Simulation summary

With r²SCAN, we obtain for a (201)-oriented surface of BaLaTe4 [Pmma, orthorhombic] a surface energy of 0.33 J/m2.

Calculations on Cu as a dilute alloying solute in ruthenium dinitride (RuN2) [Pnnm, orthorhombic] with r²SCAN yield an E_sol(Cu) of 0.93 eV, an enthalpy of solution of Cu at saturation of 0.93 eV, a V(cell with one Cu solute) − V(pristine cell) of 0.1 Å^3 and a ΔH_sol(saturation) − ΔH_sol(elemental reference) of 0.00 eV.

With r²SCAN, we obtain for the (001) surface of Ti2Si [I4/mcm] a surface energy of 2.41 J/m2.

With r2SCANh, we obtain for Ba3MoO6 [P21/c] a volume of 16.8 A^3/atom.

Calculations on Bi3AsTe3 [R3m, rhombohedral] with r2SCAN+rVV10 yield a density of 7.92 g cm⁻³, a ΔE vs. competing phases of 34 meV/atom and a cohesive energy (E_coh) of 2.77 eV atom⁻¹.

Calculations on a He interstitial (He(i)) in bcc iron [Im-3m, cubic] with r²SCAN yield a binding energy for single-He insertion of -4.09 eV, a ΔV on adding one He atom of 5.5 Å^3 and a change in total magnetization of the cell upon insertion of one He atom of 0.67 Bohr magnetons.

With an optimally tuned hybrid (PBE-based), we obtain for chalcopyrite copper aluminum diselenide [I-42d, tetragonal] a tuned short-range Fock exchange fraction α of 27.4 % and a ⟨r²⟩ − ⟨r⟩² of the Wannier function used for tuning of 3.21 Å².

Calculations on the (11-1) surface of Y6GaTe3S2 [C2/m] with r2SCAN+rVV10 yield a workfunction of 2.44 eV.

Calculations on Ti5Ga3Al [P6_3/mcm, hexagonal] with r²SCAN yield a formation enthalpy of -0.46 eV atom⁻¹.

With r²SCAN, we obtain for cubic BaSnO3 [Pm-3m] an O vacancy formation energy E_vac at the surface of 2.49 eV.

Calculations on Gd3Si2O8Br [Ima2] with r²SCAN yield a volume of 14.2 A^3/atom.

Calculations on Ca4CrN4 [Pnma, orthorhombic] with r²SCAN yield a modulus of rigidity (G) of 39 GPa and a modulus of elasticity in tension of 99 GPa.

Calculations on MgRuO4 [Cmmm, orthorhombic] with r2SCAN, with faces that a learned potential relaxed and DFT didn't yield an E_f (5 nm NP, from slabs relaxed by MLIP, not DFT) of -1.462 eV atom⁻¹.

With r2SCAN+rVV10, we obtain for a (001)-oriented surface of Hg8Cd3WTe12 [P1, triclinic] a surface energy of 0.25 J/m2.

Calculations on takedaite (calcium orthoborate) with HSE06 yield a computed energy band gap of 6.76 eV.

Calculations on a (010)-oriented surface of InSbSe3 [Cmc2_1, orthorhombic] with r2SCAN+rVV10 yield an electron affinity (semilocal DFT) of 4.96 eV and an ionisation potential from a semi-local functional of 5.37 eV.

With r²SCAN, we obtain for Zn2GeS4 [I-4, tetragonal] a density of 3.80 g cm⁻³, a ΔE vs. competing phases of 19 meV/atom and a cohesive energy (E_coh) of 3.36 eV atom⁻¹.

Calculations on SrIn2Sn2 [P-3m1, trigonal] with r²SCAN yield a volume of 31.7 A^3/atom.

Calculations on Li4Cu3Ni3Te2O16 [C2, monoclinic] with r²SCAN yield a largest local moment of 1.71 Bohr magnetons, a magnetic polarization J of 0.00 T and an energy of the lowest non-ferromagnetic order relative to the ferromagnetic state of -18 meV per magnetic atom.

Calculations on NaAu31S16 [R-3m, rhombohedral] with B3LYP yield a volume of 26.6 A^3/atom.

With HSE06, we obtain for TiSnO3 [R-3, rhombohedral] a magnetization M of 0.00 μB per atom.

With DD-RSH-CAM, we obtain for KScHBP2O9 [P-1, triclinic] a computed energy band gap of 10.29 eV.

With r2SCAN+rVV10, we obtain for a (116)-oriented surface of BeSnP2 [I-42d, tetragonal] a surface energy of 1.22 J/m2.

Calculations on CuGeAsTe [Pmn21] with r2SCAN+rVV10 yield a density of 5.86 g cm⁻³, a ΔE vs. competing phases of 15 meV/atom, a cohesive energy (E_coh) of 3.51 eV atom⁻¹ and a Fermi-level density of states of 0.15 per eV per atom.

Calculations on Ge4(CO3)Cl6·H2O [P2_1/m, monoclinic] with r2SCAN+rVV10 yield a formation enthalpy of -1.05 eV atom⁻¹.

With r²SCAN, we obtain for MgZn3Se4 [P-43m] a volume of 23.6 A^3/atom.

Calculations on AgBiF4 [P4/mmm, tetragonal] with r2SCAN+rVV10 yield a density of 7.28 g cm⁻³, a ΔE vs. competing phases of 33 meV/atom and a cohesive energy (E_coh) of 3.69 eV atom⁻¹.

With r²SCAN, we obtain for a (11-20)-oriented surface of rhombohedral lead metaniobate [R3m, rhombohedral] a cation-site H2O adsorption energy of -0.92 eV.

With r²SCAN, we obtain for Bi3VO7 [P-1, triclinic] a computed energy band gap of 2.94 eV.

Calculations on CsBiSiS4 [P2_1/c, monoclinic] with r2SCAN, averaged at 300 K, over all directions yield an avg. m_h* of 5.27 m0.

With HSE06, we obtain for Ba3Ag2S4 [C2/m, monoclinic] a computed smallest direct band-gap energy E_g,dir of 2.64 eV and a computed band-gap energy (incl. SOC) of 2.62 eV.

Calculations on Si31O60(AsO4) [C2, monoclinic] with r²SCAN (remark: the magnetic order is undecided) yield a magnetization M of 0.01 μB per atom.